Calculations on gaseous MoF(OH) (name: fluoro(hydroxo)molybdenum) with ωB97M-V//ωB97X-D3(BJ) yield a Mo(4d) character of the hole left by vertical ionisation of 45 %, a Mo(5s) character of the hole left by vertical ionisation of 37 %, an O(2p) character of the hole left by vertical ionisation of 8 %, a proportion of the orbital losing an electron on vertical ionization that is not described by the free atoms' occupied shells of 7 % and a r.m.s. radius of the orbital that loses an electron on vertical ionisation of 1.6 angstrom.
Calculations on gaseous Mo(OMe)3 (name: trimethoxomolybdenum) with ωB97M-V//ωB97X-D3(BJ) yield a Mo(4d) character of the hole left by vertical ionisation of 77 %, an O(2p) character of the hole left by vertical ionisation of 16 % and a r.m.s. radius of the orbital that loses an electron on vertical ionisation of 1.4 angstrom.
Calculations on gaseous Mo(OAc)3 (name: tris(acetato)molybdenum) with ωB97M-V//ωB97X-D3(BJ) yield a Mo(4d) character of the hole left by vertical ionisation of 80 %, an O(2p) character of the hole left by vertical ionisation of 14 % and a r.m.s. radius of the orbital that loses an electron on vertical ionisation of 1.3 angstrom.
With ωB97M-V//ωB97X-D3(BJ), we obtain for gaseous Mo(CO)3(PF3) (name: tricarbonyl(trifluorophosphine)molybdenum) a Mo(4d) character of the hole left by vertical ionisation of 69 %, an O(2p) character of the hole left by vertical ionisation of 19 %, a C(2p) character of the hole left by vertical ionisation of 9 % and a r.m.s. radius of the orbital that loses an electron on vertical ionisation of 1.7 angstrom.